- orthorhombic Ag2TiSe3 (Imm2, No. 44): TPSS (remark: doubtful) harmonic average of the effective mass of holes over crystal directions 0.679 m0
- tetragonal Rb2BaSrSb2 (P-4m2, No. 115): PBEsol harmonic average of the effective mass of holes over crystal directions 1.023 m0, Hill shear modulus 8.58 GPa, Hill-averaged Young's modulus 22.58 GPa, elastic stiffness c11 31.34 GPa, elastic stiffness c12 17.38 GPa
- monoclinic Mg3Sn2ZnO6 (Pm, No. 6): HSE06 (remark: doubtful) harmonic average of the effective mass of holes over crystal directions 2.305 m0
- monoclinic Hg3ZnS3Se (Pm, No. 6): TASK harmonic average of the effective mass of holes over crystal directions 0.260 m0
- rhombohedral Y3InO6 (R3, No. 146): HSEsol (remark: doubtful) harmonic average of the effective mass of holes over crystal directions 3.270 m0
- In4AlP4As (Imm2): PBEsol harmonic average of the effective mass of holes over crystal directions 0.144 m0, Hill shear modulus 33.37 GPa, Hill-averaged Young's modulus 86.04 GPa, Poisson's ratio (Voigt–Reuss–Hill average) 0.289, calculated Vickers hardness (empirical relation) 5.039 GPa
- Mg2ZrO4 (C2/m): LDA harmonic average of the effective mass of holes over crystal directions 0.913 m0, Hill shear modulus 61.54 GPa, Hill-averaged Young's modulus 161.7 GPa, Poisson's ratio (Voigt–Reuss–Hill average) 0.314, polycrystalline P-wave velocity 7.636 km/s
- triclinic NbOIBr (P1, No. 1): r2SCAN+D3(BJ)-ATM (remark: doubtful) harmonic average of the effective mass of holes over crystal directions 3.386 m0
- tetragonal MgCdZn2Se4 (P-42m, No. 111): r2SCAN harmonic average of the effective mass of holes over crystal directions 0.344 m0
- triclinic As4O7 (P-1, No. 2): r2SCAN (remark: doubtful: two programs disagree under PBEsol) harmonic average of the effective mass of holes over crystal directions 2.761 m0
- orthorhombic BaSrMgAs2 (Cmc21, No. 36): SG4 harmonic average of the effective mass of holes over crystal directions 0.423 m0, Hill shear modulus 24.66 GPa, Hill-averaged Young's modulus 61.31 GPa, Poisson's ratio (Voigt–Reuss–Hill average) 0.243, polycrystalline P-wave velocity 4.028 km/s
- trigonal Cd6S5Se (P3m1, No. 156): PBEsol harmonic average of the effective mass of holes over crystal directions 0.333 m0, Hill shear modulus 17.15 GPa, Hill-averaged Young's modulus 46.95 GPa, elastic stiffness c11 84.14 GPa, elastic stiffness c12 51.17 GPa